Computed values

At the ωB97M-V on a saddle from the learned potential OrbMol-v2 level, the gas-phase oxidative addition IrCp(CO) + NH3 → IrH(NH2)Cp(CO) (remark: not checked against measurements; DFT didn't confirm this saddle; strong spin-orbit coupling is left out) shows a transition-state electronic energy relative to the separated reactants (triplet path) of 160.3 kJ/mol.
At the ωB97M-V on a saddle from the learned potential OrbMol-v2 level, the bimolecular oxidative-addition reaction between Pt(CH₃)₂(g) and HCl(g) producing PtH(CH₃)₂Cl(g) (remark: not checked against measurements; DFT didn't confirm this saddle) shows a ΔEel(separated reactants → TS) for step 2 of 2 on the singlet potential energy surface of -37.1 kJ/mol.
At the r2SCAN-D4 on a saddle from the learned potential OrbMol-v2 level, the insertion ZrCl₄(g) + SiF₂(g) → Zr(SiClF₂)Cl₃(g) (remark: not checked against measurements; DFT didn't confirm this saddle) shows a ΔEel(separated reactants → TS) for step 2 of 2 on the singlet potential energy surface of -49.0 kJ/mol.
At the ωB97M-V on a saddle from the learned potential OrbMol-v2 level, the bimolecular oxidative-addition reaction between Ru(C₆H₆)(g) and H₂(g) producing RuH₂(C₆H₆)(g) (remark: not checked against measurements; DFT didn't confirm this saddle) shows a relative electronic energy ΔE of the singlet TS (separated reactants as zero) of 33.4 kJ/mol and a transition-state electronic energy relative to the separated reactants (triplet path, step 1 of 2) of -8.1 kJ/mol.